Calculations on a (100)-oriented BaSeS3 surface (space group P21/m) (10.9 Å film) with PBEsol yield an EA of 3.7 eV. Calculations on a (10-10)-oriented In6PN5 surface (space group P31m) (16.4 Å film) with HSE06 yield an EA of 4.4 eV. With WC, we obtain for a (100)-oriented Hg5S4Se surface (space group I-4m2) (8.4 Å film) an EA of 4.6 eV. Calculations on the (11-20) surface of BeZn2S3 (space group P3m1) (7.3 Å film) with HSE06@PBE yield an EA of 2.8 eV. With LDA, we obtain for a (11-20)-oriented Al2CS surface (space group R3m) (6.8 Å film) an EA of 4.0 eV. With revTPSS, we obtain for a (11-20)-oriented B3As2Sb surface (space group P3m1) (3.5 Å film) an EA of 4.1 eV. With PBE0@PBE, we obtain for a two-dimensional crystal of Hf3ZrS4Se4 (space group P3m1) (2 layers) (remark: doubtful) an EA of 4.4 eV. Calculations on a (100)-oriented SnSi3 surface (space group Fmm2) (8.1 Å film, hydrogen-capped) with PW91 yield an EA of 3.6 eV. Calculations on a (100)-oriented InGa2As3 surface (space group I-4m2) (10.4 Å film) with r2SCAN yield an EA of 4.0 eV. With HSE06@PBE, we obtain for a (010)-oriented baddeleyite-type TaNO surface (7.5 Å film) an EA of 2.2 eV. With RPBE, we obtain for a (111)-oriented cubic Mg2Si surface (14.6 Å film) an EA of 2.7 eV. With PBE, we obtain for a two-dimensional crystal of Sn3Se2S4 an EA of 5.2 eV. Calculations on a (001) film of Rb2CaH4 (about 15 Å thick, with Br for the outermost H) with PBEsol yield an EA of 2.4 eV. Calculations on a (10-10)-oriented WTeO6 surface (space group R-3) (7.3 Å film) with PBE yield an EA of 6.8 eV. Measurements on MgO (Fm-3m) find an electron affinity of 1 eV. Calculations on a (110)-oriented zinc-blende MgO surface (6.5 Å film) with HSE06@PBE yield an EA of 2.5 eV. Calculations on the (001) surface of MnVO4 (space group P21/c) (4.9 Å film) with PBE yield an EA of 5.5 eV. With r²SCAN+rVV10, we obtain for a (010)-oriented ZrTi3O8 surface (space group Cmmm) (10.0 Å film) an EA of 5.5 eV. Calculations on a two-dimensional crystal of rhombohedral WS2 (4 layers) with PBE+D3(BJ) (remark: doubtful) yield an EA of 3.9 eV. With rSCAN, we obtain for the (100) surface of RuSeTe (space group Pmn21) (9.9 Å film) an EA of 4.9 eV. Calculations on a (11-20)-oriented alpha-LiAlO2 surface (space group R-3m) (8.5 Å film) with r2SCAN yield an EA of 2.0 eV. With PBE, we obtain for a (001)-oriented NaCl-type LuN surface (9.5 Å film) an EA of 3.0 eV. Calculations on a (100)-oriented Ga2Al3Sb5 surface (space group C2) (14.6 Å film) with PBEsol yield an EA of 4.2 eV. With r2SCAN, we obtain for the (11-20) surface of Hg2SeTe (space group P3m1) (9.1 Å film) an EA of 4.6 eV. With PBEsol, we obtain for a (11-20)-oriented MgCdZn2O4 surface (space group P3m1) (5.0 Å film) an EA of 4.2 eV.